We ran hybrid DFT (HSE06) on Tl4ZnCl6 (thallium zinc chloride) in Pmn21 and found that its computed bandgap energy is 3.68 eV.
We ran r²SCAN+rVV10 on NaIn3Bi in P4mm and found that its computed bandgap energy is 0.00 eV.
We ran hybrid DFT (HSE06) on NaAlO2 (sodium aluminum oxide) in I-42d and found that its computed bandgap energy is 5.89 eV.
When Sc3IF8 in Amm2 is calculated with DFT (r2SCAN), the computed bandgap energy is 2.59 eV.
We ran hybrid DFT (HSE06) on LiMg2TcN4 (lithium magnesium technetium nitride) in Pmn21 and found that its computed bandgap energy is 3.18 eV.
When As2Xe in P63/mmc is calculated with r²SCAN+D4, the computed bandgap energy is 1.34 eV.
We ran hybrid DFT (HSE06) on Cs3PdClF4 in Cmcm and found that its computed bandgap energy is 4.10 eV.
We ran DFT (r2SCAN) on the Ca-Cu-Zn compound Ca2CuZn in Amm2 and found that its computed bandgap energy is 0.00 eV.
We ran hybrid DFT (HSE06) on Si2AsH in Pnma and found that its computed bandgap energy is 1.86 eV.
When BaSc2Te4 in Pnma is calculated with hybrid DFT (HSE06), the computed bandgap energy is 1.05 eV.
We ran HSE06+D3 on TlInI2 in Fm-3m and found that its computed bandgap energy is 1.46 eV.
When MgPoF6 in R-3 is calculated with hybrid DFT (HSE06), the computed bandgap energy is 6.73 eV.
We ran hybrid DFT (HSE06) on RbBiTi2O6 (rubidium bismuth titanium oxide) in Amm2 and found that its computed bandgap energy is 4.37 eV.
We ran hybrid DFT (HSE06) on Li4CdSb2 (lithium cadmium antimonide) in R3m and found that its computed bandgap energy is 1.04 eV.
When PbSnF6 (lead tin fluoride) in R-3 is calculated with DFT (PBEsol), the computed bandgap energy is 4.93 eV.
When PbInCl3 (lead indium chloride) in R3c is calculated with hybrid DFT (HSE06), the computed bandgap energy is 3.65 eV.
When Li2HgGeTe4 in I-42m is calculated with hybrid DFT (HSE06), the computed bandgap energy is 0.00 eV.
When ScOF in Imma is calculated with hybrid DFT (HSE06), the computed bandgap energy is 5.99 eV.
When Hg2SO4 in Pmma is calculated with hybrid DFT (HSE06), the computed bandgap energy is 2.73 eV.
We ran DFT (r2SCAN) on ThRuSn in P4/nmm and found that its computed bandgap energy is 0.00 eV.
When LiBa2NpO6 (lithium barium neptunium oxide) in Fm-3m is calculated with DFT (r2SCAN), the computed bandgap energy is 1.21 eV.
When CaFeAgAs2 (calcium iron silver arsenide) in P21/c is calculated with hybrid DFT (HSE06), the computed bandgap energy is 0.91 eV.
We ran hybrid DFT (HSE06) on CsBr4Cl in P21/m and found that its computed bandgap energy is 3.17 eV.
We ran hybrid DFT (HSE06) on TlCoS2 in R-3m and found that its computed bandgap energy is 0.00 eV.